Interstitial Rh in monoclinic HfO2 (P21/c) (net spin 1 μB at charge +2 and 0 μB at charge +1) was studied in r2SCAN, where its mass-weighted displacement ΔQ between the charge states (+2/+1) equals 2.44 amu^½ Å and its largest displacement of an atom between the charge states (+2/+1) equals 0.16 Å.